Simulation summary

Crystal & Symmetry & Case & Method & Remark & Result & measured \\
\hline
CaCoCrWSe6 & P-31c & - & r²SCAN & the magnetic order is undecided & magnetic moment per atom 0.10 μ_B/atom & - \\
Mn2Co4Ga & R-3m & - & r²SCAN & - & magnetic moment per atom 1.64 μ_B/atom & - \\
Fe2O3 & I212121 & - & HSE & - & density ρ 4.87 g/cm^3; formation energy ΔEcp relative to the most competing phases 27 meV atom⁻¹ & Fe2O3 (hematite, R-3c): density = 5.26 g/cm³ (from specific gravity) \\
BiNi2AlO6 & P21/c & - & r2SCAN+U+rVV10 & - & density ρ 7.32 g/cm^3; formation energy ΔEcp relative to the most competing phases 68 meV atom⁻¹; density of states at the Fermi level 0.20 per eV per atom & - \\
BeP2N4 & I-42d & - & HSE & - & calculated energy gap 5.08 eV & - \\
Co3Ni3C & P-3m1 & - & r²SCAN & - & density ρ 8.16 g/cm^3; formation energy ΔEcp relative to the most competing phases 77 meV atom⁻¹; atomisation energy per atom 5.05 eV atom⁻¹; density of states at the Fermi level 0.80 per eV per atom & - \\
Cu6FeSbO8 & C2/m & - & r2SCAN+U & - & elastic shear modulus 37 GPa; E 102 GPa & - \\
TaPd2Se4 & Pbam & - & r2SCAN+rVV10 & - & heat of formation -0.61 eV atom⁻¹ & - \\
CsHgF2 & P-4m2 & start: r²SCAN & GW (G₀W₀@r2SCAN) & - & calculated energy gap 3.20 eV & - \\
Mo2O3 & Pbcn & - & HSE & - & calculated Eg (direct) 0.59 eV & - \\
SrBi2NiSe5 & C2/m & - & r²SCAN & - & maximum local magnetic moment 1.46 μB; spontaneous magnetization 0.00 T; ferromagnetic stabilization energy relative to the lowest competing magnetic order -16 meV per magnetic atom & - \\
LaMo2O6 & C2/m & - & r2SCAN+U & - & magnetic moment per atom 0.00 μ_B/atom & - \\
Ti2MnN & P63/mmc & double counting: following, bands: r2scan, kelvin: 600 & r2SCAN+DMFT at 600 K & - & spectral weight on magnetic ions normalised to the total at the poorer edge of the DMFT energy gap, assigned 0 if there is no gap or a broad band sets it 0.00 % & - \\
BaCoZnAs2 & I-4m2 & double counting: fixed, bands: r2scan, kelvin: 600 & r2SCAN+DMFT at 600 K with a fixed double counting, paramagnetic & - & Eg (DMFT, paramagnetic) 0.0 eV; largest long-time local moment (z component, paramagnetic DMFT) 0.53 μB; largest instantaneous local magnetic moment along one axis from DMFT 1.51 μB & - \\
NaBaP & P63/mmc & (10-10) slab & r²SCAN & - & surface energy γ 0.50 J m⁻² & - \\
Ti3Co8ZnSi4 & Pm-3m & - & r²SCAN & - & magnetic moment per atom 0.38 μ_B/atom & - \\